First-principles data

| Compound | Symmetry | Method | Result |
|---|---|---|---|
| hexagonal CaPt$_2$Zn$_3$ | P6/mmm | DFT-r2SCAN | N(E$_F$) including spin-orbit coupling 0.33 per eV per atom; E$_{coh}$ (SOC) 3.51 eV atom⁻¹ |
| monoclinic Au$_2$CoF$_8$ | C2/m | r2SCAN+U+rVV10 | N(E$_F$) including spin-orbit coupling 0.16 per eV per atom |
| tetragonal Hf$_4$Ir$_5$Mg | P4/mmm | DFT-r2SCAN | N(E$_F$) including spin-orbit coupling 0.51 per eV per atom; E$_{coh}$ (SOC) 6.69 eV atom⁻¹ |
| CuAuGa2 | Imm2 | DFT-r2SCAN | N(E$_F$) including spin-orbit coupling 0.26 per eV per atom |
| orthorhombic IrRu$_3$Zr$_4$ | Pmmm | DFT-r2SCAN | N(E$_F$) including spin-orbit coupling 0.46 per eV per atom; E$_{coh}$ (SOC) 6.63 eV atom⁻¹ |
| monoclinic Ni$_5$Sn | C2/m | DFT-r2SCAN | N(E$_F$) including spin-orbit coupling 1.02 per eV per atom |
| trigonal BaLaPd$_2$Sb$_2$ | P$\bar{3}$m1 | r2SCAN+rVV10 | N(E$_F$) including spin-orbit coupling 0.28 per eV per atom |
| trigonal AgAu$_6$La$_2$ | P$\bar{3}$m1 | DFT-r2SCAN | N(E$_F$) including spin-orbit coupling 0.45 per eV per atom |
| Sc5Rh6Sn | Cmmm | DFT-r2SCAN | N(E$_F$) including spin-orbit coupling 0.41 per eV per atom |
| monoclinic GaSn$_2$ | C2/m | DFT-r2SCAN | N(E$_F$) including spin-orbit coupling 0.49 per eV per atom |
| Cs4IrH6 | R-3c | r2SCAN+rVV10 | N(E$_F$) including spin-orbit coupling 0.19 per eV per atom |
| orthorhombic Au$_4$Bi$_2$InSn | Imma | DFT-r2SCAN | N(E$_F$) including spin-orbit coupling 0.45 per eV per atom |
| cubic CaLaPdPt | F$\bar{4}$3m | DFT-r2SCAN | N(E$_F$) including spin-orbit coupling 0.53 per eV per atom |
| Ta6NbGa | Pm-3 | DFT-r2SCAN | N(E$_F$) including spin-orbit coupling 0.65 per eV per atom |
| monoclinic Au$_2$Ba$_8$PPd | P2/m | DFT-r2SCAN | N(E$_F$) including spin-orbit coupling 0.73 per eV per atom |
| tetragonal AuCu$_4$Pd$_4$ | I4/mmm | DFT-r2SCAN | N(E$_F$) including spin-orbit coupling 0.49 per eV per atom |